DFT results

[PBEsol (partly with r2SCAN force constants) + T-matrix and Boltzmann transport] 4H-silicon carbide, substitutional Cu impurity at the C site (Cu_C), 1×10²⁰ cm⁻³ neutral defects on carbon k sites in 4H, 3 unpaired spins each (remark: the same calculation in r2SCAN missed its lab check; leaves out scattering by the defect's spin or reorientation; from a small supercell, whose images affect the defect strongly): mean inverse phonon lifetime at 2 THz from defect-induced force-constant changes alone = 0.30 ns⁻¹, mean inverse phonon lifetime at 3 THz from defect-induced force-constant changes alone = 1.9 ns⁻¹, mean inverse phonon lifetime at 4 THz from defect-induced force-constant changes alone = 9.9 ns⁻¹, mean inverse phonon lifetime at 6 THz from defect-induced force-constant changes alone = 250 ns⁻¹, mean inverse phonon lifetime at 8 THz from defect-induced force-constant changes alone = 120 ns⁻¹, mean inverse phonon lifetime at 12 THz from defect-induced force-constant changes alone = 110 ns⁻¹